Calculated properties

orthorhombic NdRuO3 (Pnma), double counting: following, bands: r2scan, kelvin: 600
functional: r²SCAN+DMFT at 600 K
relative change in resistivity for a tenfold reduction in the assumed scattering rate: 20 %
paramagnetic DMFT electronic thermal conductivity at 600 K: 1.3 W/m-K

rhombohedral Mg3As2Te2Se4 (R-3m), temperature: 600, bands: hse06, carriers: electrons, doping: 19
functional: phonons at Γ and the response to a field (r²SCAN+rVV10)
static relative permittivity supplied to AMSET: 61.8
effective POP energy: 26 meV

orthorhombic K6NaMg7H8F13 (Pmm2)
functional: DFT (r2SCAN)
volumetric mass density: 2.60 g cm⁻³
ΔE vs. competing phases: 23 meV per atom
E_coh: 3.70 eV/atom

tetragonal Cu2HgSiTe4 (I-4)
functional: DFT (r2SCAN)
lattice thermal conductivity along the a axis at 300 K from the Boltzmann transport equation with r2SCAN: 1.94 W/m-K
component of the lattice thermal conductivity tensor along b at 300 K (DFT-r2SCAN, BTE): 1.94 W/m-K
phonon thermal conductivity along the c axis at 300 K from r2SCAN Boltzmann transport calculations: 1.64 W/m-K
thermal-conductivity-weighted median phonon mean free path at 300 K from r2SCAN BTE calculations: 99.5 nm
isotopically pure average lattice thermal conductivity at 300 K (r2SCAN, BTE): 1.86 W/m-K
four-phonon scattering fraction for heat-carrying modes at 300 K from the Boltzmann transport equation with r2SCAN: 17.7 %

cubic BeCr2S4 (Fd-3m)
functional: DFT (r2SCAN)
G: 59 GPa
elastic modulus (E): 148 GPa

cubic MoRuGe (F-43m)
functional: r²SCAN+rVV10
magnetization M: 0.00 Bohr magnetons per atom

trigonal SrCdZnSb2 (P3m1), gap: HSE06, wavelength: 365, period: 100, width: 30, height: 150
functional: an index that was given by hand
remark: a lower bound, with an index that was given by hand
wire-grid PER at 365 nm: 67.6 dB

Li2CaSnS4 (I-42m), (001) surface
functional: r²SCAN+rVV10
remark: may be polar
surface formation energy: 0.88 J/m²

tetragonal MoReSi2 (P4mm)
functional: DFT (r2SCAN)
E_form: -0.36 eV/atom

CaSiAs2 (I-42d)
functional: DFT (r2SCAN)
volumetric mass density: 3.75 g cm⁻³
ΔE vs. competing phases: 74 meV per atom
E_coh: 3.81 eV/atom

MoAs2Te2 (P3m1)
functional: DFT (r2SCAN)
atomic volume: 27.6 A^3/atom

orthorhombic SrHf2N3 (Immm)
functional: DFT (r2SCAN)
photon-energy span of the optically clear window above the lowest-lying plasmon mode: 0.77 eV
hyperbolic bandwidth: 0.00 eV
metric chroma (C*): 37
lightness L*: 34
a*: 27
b* (yellowness/blueness): -26

orthorhombic ordered BeSe0.5S0.5 (Pmn2_1)
functional: hybrid DFT (HSE06)
computed bandgap energy: 3.46 eV

rhombohedral Pb3W2O9 (R-3m)
functional: DD-r²SCANH with spin-orbit coupling
energy by which the lowest direct gap exceeds the band gap with the DD-r2SCANH functional: 0.10 eV

LaZn2 (P63/mmc)
functional: DFT (r2SCAN)
bulk modulus B: 60 GPa

tetragonal Na2Li4GeSbS2 (I-4m2)
functional: vdW-DF3-opt2
E_form: -0.83 eV/atom

alpha-iron oxyhydroxide
functional: hybrid DFT (HSE06)
computed bandgap energy: 3.34 eV

orthorhombic HgSb2 (Pna2_1)
functional: DFT (r2SCAN)
G: 16 GPa
elastic modulus (E): 42 GPa

orthorhombic copper(I) nitrate (CuNO3) (Pnma)
functional: HSE06+D3
computed bandgap energy: 2.57 eV

V6SiAs (Pm-3)
functional: r²SCAN+rVV10
ΔE vs. competing phases: -6 meV per atom
density of states at the Fermi level: 1.11 per eV per atom

monoclinic silver antimony sulfide (AgSbS2) (Cm)
functional: HSE06, of the electrons alone, at long wavelengths
linear birefringence: 0.468
refractive index n: 3.046
lab value: AgSbS2 (miargyrite, C2/c): size of the birefringence 0.45 (at 589 nm)

KTaO2 (R3m)
functional: DFT (r2SCAN)
magnetization M: 0.00 Bohr magnetons per atom

rock-salt manganese selenide
functional: DFT (r2SCAN)
magnetization M: 0.00 Bohr magnetons per atom

monoclinic Cu3In2GaO6 (C2/m)
functional: r²SCAN+U
bulk modulus B: 149 GPa